Y2InCu3 (P4mm), on the lattice of Y2AgCu3
functional: PBEsol
N(E) within ~0.2 eV of E_F: 0.492 states/eV per atom
Drude plasma energy ħω_p averaged over directions: 3.897 eV
bare in-plane plasma frequency ω_p,ab: 4.276 eV
Drude plasma energy ħω_p along the c axis: 2.999 eV
direction-averaged ρλ: 15.25 10⁻¹⁶ Ω m²
in-plane ρλ product: 12.62 10⁻¹⁶ Ω m²

LuSc3O6 (R3)
functional: r2SCAN+D3(BJ)-ATM
static dielectric constant ε_0: 17.6

LiSrAs (No. 187), lattice fixed to that of LiSrP
functional: QSGW
calculated direct band gap: 2.076 eV

Ca2La4Hf2ON (No. 139)
functional: PET-OMat-S (machine-learned potential)
G_VRH: 32.42 GPa
VRH-averaged elastic modulus E: 81.65 GPa
c11: 103.5 GPa
c12: 29.12 GPa
c13: 37.88 GPa
c33: 91.77 GPa

Ca3Ga2O6 (No. 139)
functional: r2SCAN+D3(BJ)-ATM
effective mass of electrons: 0.41 m₀

Sc3ZrO (No. 221)
functional: r²SCAN
N(E) within ~0.2 eV of E_F: 1.422 states/eV per atom
G_VRH: 34.26 GPa
VRH-averaged elastic modulus E: 91.45 GPa
c11: 110.9 GPa
c12: 82.98 GPa
c44: 61.51 GPa

CaHN (I4mm)
functional: HSE06
calculated band gap E_g: 3.48 eV

In5GaP5As (No. 156), +2% equibiaxial strain in (11-20), other strain components zero
functional: r²SCAN
mean NN distance: 2.544 Å
min. As–1NN distance: 2.616 Å
maximum first-shell bond length around arsenic: 2.676 Å

YGaN2 (P-4m2), +1% uniaxial strain along [100]
functional: PBEsol on HSE06 bands+SOC
orientation-averaged electron mobility at 300 K: 663.9 cm²/Vs
μ_e along the stress axis at 300 K: 695.7 cm²/Vs
average μ_e perpendicular to the stress direction at T = 300 K: 648.0 cm²/Vs
directionally averaged hole mobility at 300 K: 41.63 cm²/Vs
hole mobility parallel to the applied stress at 300 K: 32.01 cm²/Vs
300 K mobility of holes averaged over directions perpendicular to the stress: 46.44 cm²/Vs

SiSH2 (No. 8)
functional: rVV10
calculated band gap E_g: 2.03 eV

K2PbCl6 (P-3m1)
functional: r²SCAN
effective mass of electrons: 0.53 m₀

ZrCuSn (P-6m2)
functional: r²SCAN
V/N: 18.8 Å3/atom

LaAgOSe (No. 129), uniaxial strain ε = -1% along [001]
functional: PBEsol+D3
calculated band gap E_g: 1.24 eV

Ba2LiCu (P4/mmm)
functional: HSE06
calculated band gap E_g: 0.00 eV

Hg3ZnS4 (R3m)
functional: r²SCAN
density ρ: 6.790 g cm⁻³
mean NN distance: 2.467 Å
cell parameter a: 4.077 Å
c: 40.53 Å
mean bond length between the S site and its 4 nearest neighbours: 2.512 Å

CaCdAsH (No. 186)
functional: r2SCAN+D3(BJ)
remark: without LO-TO splitting
maximum zone-center phonon frequency (no LO-TO splitting): 1382 cm-1